Simulation summary

Ge4SSe3 in Pmc21, sheet, 1 layer; rev-vdW-DF2; ionization potential 4.74 eV
SnSSe in Cm, freestanding sheet, 1 layer; r²SCAN+rVV10 (remark: doubtful); electron effective mass 0.34 m_e
Ga3TeSe2, freestanding sheet; LDA (remark: doubtful: it includes the strain energy of another functional's geometry); energy of mixing from GaTe and GaSe as such sheets 8.130 meV/atom
Ti3MoN2 in Imm2, neutral Mo on the Ti site (site 3 of 3), under -3% of biaxial strain in the (001) plane ({001} on the underlying tetragonal axes), 30-atom cell, from the pure elements; PBE; formation energy 1.70 eV
ScIn2AlO6 in R3, neutral In-on-Al antisite, 40-atom cell, from the pure elements; SevenNet-l3i5+D3(BJ) (machine-learned potential); formation energy 3.98 eV
4H-germanium, substitutional P dopant (site 1 of 2), 12.5% P; PBE; lattice constant a 4.121 Å; lattice constant c 12.87 Å; mean distance from the doped site to its 4 nearest neighbours 2.432 Å; change in volume per atom -1.277 %
In2SeS in P-3m1; PBEsol+D3(BJ) (remark: doubtful: it includes the strain energy of another functional's geometry); formation energy -0.49 eV/atom
GaAl3O6 in R-3, Pb-for-Ga substitution, 1 in 4; MACE-MPA-0 (machine-learned potential); substitution energy 4.48 eV